Computed values

[HSE06, on the structure from r2SCAN+rVV10] LuMoO4 [P-1]: ε∞ (HSE06) = 5.02
[DD-RSH-CAM with spin-orbit coupling] BiZnO2Cl [P2_1/m]: theoretical band gap = 5.32 eV
[r2SCAN+rVV10] Tm3NiRhIn4 [P-6]: incompressibility = 93 GPa
[PBE0] YAlO3 perovskite: static relative permittivity = 16.6 [lab value: static permittivity 16 (orthorhombic, at 1 MHz)]
[perturbation theory (r2SCAN)] Sc3InS6 [I4_1/amd], temperature: 600, bands: hse06, carriers: electrons, doping: 19: high-frequency dielectric constant used as input to AMSET = 6.3
[r2SCAN+rVV10] PbLu2Te4 [P2/m]: density = 7.43 g/cm^3, formation energy with respect to competing phases = 37 meV per atom, cohesive energy of the solid = 4.40 eV atom⁻¹
[r2SCAN, intrinsic part, bands filled at 300 K] ZrPd [Cmcm]: SHC for spin along the spin-current direction (r2SCAN) = 42 ħ/e S/cm, spin Hall conductivity (r2SCAN) = 54 ħ/e S/cm
[r2SCAN+U] Tl2Mn2(SO4)3 [P2_13] (remark: the magnetic order is undecided): largest atom-resolved magnetic moment = 4.31 Bohr magnetons, saturation magnetization = 0.00 T, E(lowest non-FM order) − E(FM) = -3 meV per magnetic atom